Computed values

Q: What does r²SCAN give for ruthenium in an interstitial position in YAG (Al5O12Y3) in Ia-3d, #230 (remark: the spin is unsure; a lower state may be missing)?
A: The local moment on the Ru atom (charge +5, in its PAW sphere) is 1.94 μB, the local moment on the Ru atom (charge +4, in its PAW sphere) is 1.38 μB, the local moment on the Ru atom (charge +3, in its PAW sphere) is 0.78 μB and the local moment on the Ru atom (charge +1, in its PAW sphere) is 0.84 μB.

Q: What does r²SCAN give for Ru on Ga's site in GaAl7N8 in Cm (an ordered alloy) (remark: the spin is unsure)?
A: The local moment on the Ru atom (charge +2, in its PAW sphere) is 0.65 μB, the local moment on the Ru atom (charge 0, in its PAW sphere) is 0.68 μB and the local moment on the Ru atom (charge -2, in its PAW sphere) is 2.12 μB.

Task: estimate the r²SCAN result for ruthenium in an interstitial position in wurtzite OZn (remark: the spin is unsure; a lower state may be missing; this charge state isn't settled).
Answer: local moment on the Ru atom (charge +4, in its PAW sphere) 1.47 μB, local moment on the Ru atom (charge +3, in its PAW sphere) 0.79 μB, local moment on the Ru atom (charge +1, in its PAW sphere) 2.27 μB and local moment on the Ru atom (charge 0, in its PAW sphere) 1.63 μB

Q: What does r²SCAN+rVV10 give for interstitial Ru in 3R-MoS2 in R3m (remark: the spin is unsure; a lower state may be missing)?
A: The local moment on the Ru atom (charge 0, in its PAW sphere) is 0.83 μB and the local moment on the Ru atom (charge -1, in its PAW sphere) is 0.35 μB.